## NbAsO5 in P4/nmm, no. 129, in the NbPO5 lattice
DFT-PBEsol results
remark: doubtful
conduction-band effective mass: 0.97 m0

## TiO2 in Pnma, no. 62, +2.25% shear, axes [100] and [010]
PBEsol+U results
remark: doubtful: the result may have an error that comes from the set-up or the analysis
conduction-band effective mass: 2.68 m0
measured: unstrained TiO2 (anatase, I41/amd): electron mass = 1 m_e (smallest effective mass, slightly oxygen-deficient)

## ordered ZnSn0.5Si0.5O3 in R3, no. 146, ε_biax = +3% in the (11-20) plane
GLLB-SC results
conduction-band effective mass: 0.28 m0

## YNbO4 in P2_1/c, no. 14, ε_biax = -1.5% in the (100) plane, all other strains zero
DFT (LDA) results
remark: doubtful
conduction-band effective mass: 0.62 m0

## ordered Ta0.75Nb0.25N in C2, no. 5, +3.38% shear, axes [010] and [100]
rev-vdW-DF2 results
remark: doubtful
conduction-band effective mass: 0.64 m0

## InGaO3 in R3c, no. 161, [0001] axis strained uniaxially by +3%
DFT-r2SCAN results
conduction-band effective mass: 0.21 m0

## GaAl2P2Sb in Imm2, no. 44
DFT-r2SCAN results
conduction-band effective mass: 0.20 m0

## Ba2CaSn3O9 in P-3m1, no. 164, in the Ba2CaTi3O9 lattice
DFT-PBEsol results
conduction-band effective mass: 0.26 m0

## Ti2N2O in Cmc2_1, no. 36
DFT-PBE results
conduction-band effective mass: 0.94 m0

## ordered Ge0.375Si0.625 in Amm2, no. 38, ε_biax = +1% in the (100) plane
DFT-r2SCAN results
conduction-band effective mass: 0.37 m0

## BaTiO3 in I4/m
DFT-PBE results
conduction-band effective mass: 3.71 m0
measured: BaTiO3 (P4mm): electron mass = 6.5 m_e

## TiSiO4 in P2, -3.6% uniaxial strain along [010], other dimensions held
PBEsol+U results
remark: doubtful
conduction-band effective mass: 1.84 m0

## ordered W0.5Mo0.5S1.5Se0.5 in P3m1, no. 156, ε_biax = +2.4% in the (0001) plane, all other strains zero
PBE+D3(BJ) results
conduction-band effective mass: 0.42 m0

## Sn5S8Se2 in P-3m1
PBE+D3(BJ) results
conduction-band effective mass: 0.37 m0

## K2NaAlF6 in Fm-3m, no. 225
PBE+D3 results
conduction-band effective mass: 0.54 m0

## NaMn2InTe4 in I-42m, no. 121, [110] axis strained uniaxially by +3%
DFT-PBE results
conduction-band effective mass: 0.94 m0

## PbZrO3 in Amm2, no. 38
RPBE results
conduction-band effective mass: 0.36 m0

## Cd3Zn3SSe5 in P3m1, no. 156
optB88-vdW results
conduction-band effective mass: 0.07 m0

## ordered Mg0.4Cd0.6Se0.2Te0.8 in Cm, no. 8, [010] axis strained uniaxially by -1.5%
DFT-PBE results
conduction-band effective mass: 0.11 m0

## ordered Ba0.5Sr0.5Hf0.5Ti0.5O3 in Pmmm, no. 47
DFT-PBEsol results
conduction-band effective mass: 0.61 m0

## tetragonal PbTiO3 in P4mm, no. 99, [110] axis strained uniaxially by +0.8%
optB88-vdW results
remark: doubtful
conduction-band effective mass: 0.78 m0

## 3C-SiC
DFT-r2SCAN results
conduction-band effective mass: 0.29 m0
measured: electron mass = 0.31 m_e (zincblende)

## Sn7ZnO8 in Cm, no. 8, [100] axis strained uniaxially by +2%
rev-vdW-DF2 results
conduction-band effective mass: 0.48 m0

## NiCdTi2O6 in R3, no. 146
WC results
remark: doubtful
conduction-band effective mass: 4.65 m0

## ordered Ge1.5Si1.5N4 in P-6, no. 174, ε_biax = +3% in the (0001) plane, all other strains zero
DFT-PBEsol results
conduction-band effective mass: 0.33 m0

## InSc2AlN4 in P-4m2, -2.25% uniaxial strain along [100], other dimensions held
DFT-PBE results
conduction-band effective mass: 0.32 m0

## Sr3WO6 in R-3, no. 148, in the Ca3WO6 lattice
DFT-r2SCAN results
conduction-band effective mass: 1.27 m0

## HfGe2SiO8 in Cmmm, no. 65, under uniaxial strain of +3.6% in the [010] direction, other dimensions fixed
DFT-PBE results
conduction-band effective mass: 0.32 m0

## ordered Mg0.5Zn0.5O in P3m1, no. 156, ε_biax = -1.5% in the (0001) plane
DFT-PBE results
conduction-band effective mass: 0.27 m0

## ordered ScIn0.5Ga0.5O3 in R3, no. 146, ε_biax = +1% in the (11-20) plane
DFT-PBEsol results
conduction-band effective mass: 0.46 m0

## LiPTeO6 in Imma, no. 74
DFT-r2SCAN results
conduction-band effective mass: 0.51 m0

## CsPbBrCl2 in P4/mmm, -3% biaxial strain in the (100) plane, other dimensions held
GLLB-SC results
conduction-band effective mass: 0.22 m0